First-principles data

P3 Sc7 [P6_3mc] by r2SCAN → states at the Fermi level 0.56 per eV per atom
Ir2 Ni1 [Immm] by r2SCAN → states at the Fermi level 1.02 per eV per atom